Crystal & Theory & Cell volume per atom [Å3/atom] \\
\hline
L12 LaTl$_{3}$ & PET-OMat-S (machine-learned potential) & 29.5 \\